Task: estimate the DFT-r2SCAN result for Eu$_{2}$Zn$_{4}$SiGe$_{3}$ (space group Amm2) (remark: doubtful: it includes the strain energy of another functional's geometry).
Answer: enthalpy of formation -0.44 eV/atom

Q: What does r²SCAN+D3(BJ) give for Ga$_{4}$TeSe$_{2}$S (space group P2/m)?
A: The enthalpy of formation is -0.62 eV/atom.

Q: What does optB88-vdW give for LaPdSi$_{2}$ (space group Cmcm) (remark: doubtful: it includes the strain energy of another functional's geometry)?
A: The enthalpy of formation is -0.82 eV/atom.

Task: estimate the SevenNet-0 (machine-learned potential) result for Ca2Co2BC (space group Imma).
Answer: enthalpy of formation -0.24 eV/atom

Task: estimate the MACE-MPA-0 (machine-learned potential) result for CsRbC$_{2}$O$_{2}$ (space group Cmcm).
Answer: enthalpy of formation -0.93 eV/atom

Q: What does DFT (LDA) give for Ga2Al3N5 (space group C2/m) (remark: doubtful: it includes the strain energy of another functional's geometry)?
A: The enthalpy of formation is -1.11 eV/atom.

Q: What does DFT-HSE06 give for K$_{2}$Li$_{2}$RhO$_{4}$ (space group C2/m)?
A: The enthalpy of formation is -1.39 eV/atom.

Task: estimate the OFR2 result for RhIn$_{2}$ (space group I4/mcm) (remark: doubtful: it includes the strain energy of another functional's geometry).
Answer: enthalpy of formation -0.37 eV/atom